DFT results

[HSE06 hybrid DFT] Ag2Bi4WO10 (space group Pc): computed band gap = 2.29 eV
[r2SCAN+rVV10] PbSn2S5 (space group Cmcm): computed band gap = 0.98 eV